Calculated properties

According to a learned potential, Reuss's bound at 300 K, on a structure that the potential relaxed and DFT didn't, Dy3Rh2PdBi3 (P-62m) has a KR (300 K, MLIP) of 93.6 GPa.
At the a learned potential, Reuss's bound at 300 K, on a structure that the potential relaxed and DFT didn't level, InMo3Te3 (P6_3/m, hexagonal) shows a KR (300 K, MLIP) of 33.5 GPa.
According to a learned potential, Reuss's bound at 300 K, on a structure that the potential relaxed and DFT didn't, Zr5NiSb3 (P6_3/mcm, hexagonal) has a KR (300 K, MLIP) of 127.1 GPa.
According to a learned potential, Reuss's bound at 300 K, on a structure that the potential relaxed and DFT didn't, Ce3TiBi5 (P63/mcm) has a KR (300 K, MLIP) of 63 GPa.